Calculated properties

1. Co1 Ge2, (100) surface slab, thickness ≈ 7 Å, Pt substituted for the outermost Co: r2SCAN work function 4.83 eV
2. Sr3PdCu, (010) film, about 8 Å thick (on the ordered crystal's own axes): PBEsol work function 2.69 eV
3. Fe1 Ga1 Rh1 Ru1 [#216], (110) surface, 6.3 Å slab: WC work function 4.68 eV
4. TiCu2, (10-10) film, about 7 Å thick: HSE06 work function 4.79 eV
5. Al1 Lu1 Si1 [#63], (100) surface, 7.9 Å slab: N12 work function 3.52 eV
6. CaTi2Ir2 [I4/mmm], (100) surface, 4.2 Å film: BLYP work function 2.19 eV
7. Mo1 Te8 Ti2 Zr1 [#10], two-dimensional (2D) nanosheet, N = 2 layers: rVV10 (remark: not the ground state) work function 4.96 eV
8. AlSnS2 [R-3m], (11-20) surface, 3.5 Å film: HSE06 work function 4.94 eV